Compound, Space group, Case, Functional, Remark, Formation energy [eV]
RaAg2SnSe4, I222, "neutral Ra vacancy, 32-atom simulation cell, with respect to the elemental phases", TM, doubtful: it includes the strain energy of another functional's geometry, 5.93
Zr2TiMoC4, R3m, "neutral Mo-on-Ti antisite, 32-atom cell, from the pure elements", MACE-MPA-0 (machine-learned potential), -, 1.47
Hf3S2SeTe3, Cm, "neutral Hf vacancy (next to 3 S, 2 Se and 1 Te), 27-atom simulation cell, with respect to the elemental phases", r2SCAN+D3(BJ), "doubtful: the cell, or its vacuum, may be too small for this result", 5.81
Ta2NbNi3Al6, Cm, "neutral Al vacancy (site 4 of 6), 36-atom cell, from the pure elements", optPBE-vdW, -, 2.32
Ga2Al3BAs6, Cm, "neutral B vacancy, 72-atom simulation cell, with respect to the elemental phases", r²SCAN, -, 1.47
CuAlSeTe, I212121, "neutral Se vacancy, 32-atom simulation cell, with respect to the elemental phases", HSE, doubtful: it includes the strain energy of another functional's geometry, 3.23
U2O2Te, I4/mmm, "neutral Te self-interstitial, 25-atom simulation cell, with respect to the elemental phases", GGA-PBEsol, -, 1.08
Sr3Rh2Cu, R-3c, "neutral Sr vacancy, 24-atom simulation cell, with respect to the elemental phases", HSE, doubtful: it includes the strain energy of another functional's geometry, 1.90
AuCu4Sn3, Pmm2, "neutral Sn vacancy (site 1 of 3), 32-atom cell, from the pure elements", GGA-PBEsol, -, 1.96
ordered Ge0.5Si6.5C, Cm, "neutral Si vacancy (site 4 of 10), 32-atom simulation cell, with respect to the elemental phases", HSE, doubtful: it includes the strain energy of another functional's geometry, 1.86
Sc6Rh5Ge, Immm, "neutral Ge-on-Rh antisite (site 3 of 3), 24-atom simulation cell, with respect to the elemental phases", GGA-PBEsol, -, 0.59
ordered Mg0.25Zn0.75Se0.75Te0.25, Amm2, "neutral Mg vacancy, 32-atom simulation cell, with respect to the elemental phases", BEEF-vdW, doubtful: it includes the strain energy of another functional's geometry, 3.97
Ga6NP3As2, Pm, "neutral Ga-on-As antisite (site 1 of 2), 24-atom cell, from the pure elements", DFT-LDA, doubtful: it includes the strain energy of another functional's geometry, 1.52
Ti7CN6, C2/m, "neutral Ti vacancy (site 1 of 4), 42-atom simulation cell, with respect to the elemental phases", HSE, doubtful: it includes the strain energy of another functional's geometry, 4.26
ordered Ta0.5Nb0.5C, P31m, "neutral Nb-on-Ta antisite (3-fold site), 36-atom simulation cell, with respect to the elemental phases", r²SCAN, -, -0.11
MgZnSnO4, Imma, "neutral Mg-on-Sn antisite, 28-atom simulation cell, with respect to the elemental phases", DFT-LDA, doubtful: it includes the strain energy of another functional's geometry, 1.08
Ca3Ag4Al7, P-1, "neutral Ag vacancy (9-fold site), 28-atom cell, from the pure elements", r2SCAN+rVV10, doubtful: it includes the strain energy of another functional's geometry, 1.16
Sc6Ag5Cu, Immm, "neutral Sc vacancy (next to 6 Ag, 2 Cu and 6 Sc), 24-atom cell, from the pure elements", HSE, doubtful: it includes the strain energy of another functional's geometry, 1.74
K4MnBr6, R-3c, "neutral Mn-on-Br antisite, 44-atom simulation cell, with respect to the elemental phases", r²SCAN, -, 6.33
BaNi2Ga2, I4/mmm, "neutral B at an interstitial site, 25-atom simulation cell, with respect to the elemental phases", GGA-PBEsol, -, 0.05
Sn2Si6C7Ge, R3m, "neutral Sn vacancy (site 1 of 2), 48-atom simulation cell, with respect to the elemental phases", SCAN+rVV10, doubtful: it includes the strain energy of another functional's geometry, 4.15
Ba2Pd6BAs, C2/m, "neutral H interstitial, 30-atom cell, from the pure elements", DFT-LDA, doubtful: it includes the strain energy of another functional's geometry, -0.57
WCrMn4, F-43m, "neutral W-on-Mn antisite, 24-atom cell, from the pure elements", r²SCAN, "doubtful: the cells may differ in a second way, such as a distortion that only some of them made, so their differences needn't come from the stated change", 0.17
YIrZn4, F-43m, "neutral Zn vacancy, 24-atom cell, from the pure elements", rev-vdW-DF2, doubtful: it includes the strain energy of another functional's geometry, 1.29